Simulation summary

crystal; case; functional; remark; result
oxygen vacancy with 2 incorporated fluorine atoms near the interface of amorphous HfO2 on amorphous SiO2; 2.7 Å into the amorphous HfO2 from interface 1; HSE06 hybrid DFT; "one site in one model; includes a wider rearrangement of the stack; not checked against measurements"; "binding energy (positive if bound) relative to 2 free F atoms (charge 0 before and after) 12.00 eV; binding energy (positive if bound) relative to 2 free F atoms (Fermi level at the CBM of amorphous HfO2) 12.00 eV"
(V_N + 2F) defect near the interface of SiO2 with the GaN(1-100) substrate; 0.5 Å into the GaN from interface 1; HISS; "one site in one model; the defect moves or rebonds away from this site; includes a wider rearrangement of the stack; not checked against measurements"; "binding energy (positive if bound) relative to 2 free F atoms (Fermi level at the VBM of GaN) 5.77 eV; binding energy (positive if bound) relative to 2 free F atoms (Fermi level at mid-gap of GaN) 9.83 eV"